Calculated properties

B2Ga2InN5 [P1, #1] was studied in vdW-DF-cx (remark: doubtful: it includes the strain energy of another functional's geometry), where its mixing enthalpy with respect to Cm InGa4N5 and Cm InB4N5 equals 87.29 meV per atom.